## Al4NiPt3Sr2 [P-4m2, no. 115], Al_Sr^{×} defect, 30-atom cell, from the pure elements
AM05 results
remark: doubtful: it includes the strain energy of another functional's geometry
formation energy: 2.13 eV

## AgAl2LiSe4 [I-42m, no. 121], Ag_Al^{×} defect, 40-atom cell, from the pure elements
PBEsol results
formation energy: 3.22 eV

## Cl6NaSbTl [P312, no. 149], O_i^{×} defect, 27-atom cell, from the pure elements
LDA results
remark: doubtful: it includes the strain energy of another functional's geometry
formation energy: -0.22 eV

## Ga2O3 [P63/mmc, no. 194], F_i^{×} defect, 40-atom cell, O-rich
SevenNet-l3i5 (machine-learned potential) results
formation energy: 1.12 eV